zinc-blende Si0.5Ge0.5 (F-43m), complex of a phosphorus atom occupying a germanium lattice site and a missing silicon atom (P_Ge–v_Si), ordered alloy phase, net charge 0, electron spin 1/2, defect symmetry ≈ Cs by HSE -> net spin on all the Ge atoms 0.70 electrons, net spin on all the P atoms 0.01 electrons, net spin on all the Si atoms 0.29 electrons